DFT results

We ran r2SCAN meta-GGA on HfMoC2 in P4/mmm and found that its calculated band gap is 0.00 eV. We ran DFT (PBEsol) on TaYO$_4$ in P-4m2 (at 6 GPa) and found that its change in volume is -2.917 %. We ran PET-MAD-S 1.6+D3(BJ) (machine-learned potential) on ordered In$_{0.625}$Ga$_{0.375}$Se$_{0.75}$S$_{0.25}$ in P3m1 (-1.6% uniaxial strain along [0001]) and found that its volume is 26.4 Å³/atom. We ran SevenNet-l3i5 (machine-learned potential) on ordered Mg$_{0.375}$Cd$_{0.125}$Zn$_{0.5}$O in Pm (-2% uniaxial strain along [001]) and found that its energy relative to the unstrained cell is 2.283 meV/atom and its uniaxial stress, positive in tension is -2.799 GPa. When TiSiC$_2$ in P3m1 is calculated with MACE-MPA-0+D3(BJ) (machine-learned potential), the elastic constant C44 is 71.31 GPa. When rock-salt HgTe in Fm-3m (at 0.5 GPa) is calculated with WC, the density of states within about 0.2 eV of the Fermi level is 0.537 states/eV per atom, the mean Fermi velocity is 8.064 10⁵ m/s and the enthalpy relative to the P3221 structure is -2.12 meV/atom. When In$_6$TeSe$_2$S$_3$ in Cm is calculated with DFT-LDA, the calculated smallest direct gap is 0.214 eV. When cubic ZrBaO$_3$ (+1.6% uniaxial strain along [111]) is calculated with DFT (PBEsol), the mean electronic relative permittivity is 4.920. In experiments on unstrained ZrBaO3 (Pm-3m), the electronic permittivity is 4. When InGaAl2P4 in R3m is calculated with PET-OMat-S+D3(BJ) (machine-learned potential), the volume is 21.5 Å³/atom. When ordered Hf$_{0.5}$Zr$_{0.5}$O$_2$ in Cmmm (+1.5% biaxial strain in the (001) plane, other dimensions held) is calculated with SevenNet-l3i5 (machine-learned potential), the energy relative to the unstrained cell is 7.434 meV/atom and the mean in-plane stress, positive in tension is 5.869 GPa. We ran PBE+U on Sr3Ni2Ge4O14 in C2 and found that its volume is 13.8 Å³/atom. When Ge3CO8 in C2 (on the lattice of Si3CO8) is calculated with DFT (PBEsol), the mean distance to the nearest neighbour is 1.601 Å and the mean distance from the Ge site to its 4 nearest neighbours is 1.760 Å. We ran DFT (PBEsol) on wurtzite BN (+1% uniaxial strain along [11-20]) and found that its lowest optical phonon at the zone centre (negative if imaginary) is 466.7 cm⁻¹ and its mean electronic relative permittivity is 4.650. As measured, unstrained BN (cubic, F-43m) has an electronic permittivity of 4.5 (300 K). We ran MACE-MPA-0 (machine-learned potential) on Lu4IrAuAg2 in R-3m (-1.2% uniaxial strain along [0001]) and found that its energy relative to the unstrained cell is 1.091 meV/atom and its uniaxial stress, positive in tension is -1.368 GPa. When TaV3O8 in Amm2 is calculated with MACE-MPA-0 (machine-learned potential) (remark: without LO-TO splitting), the top optical phonon is 848 cm-1. We ran DFT (PBE) on perovskite AlTi$_3$N (-0.75% biaxial strain in the (001) plane) and found that its volume is 14.1 Å³/atom.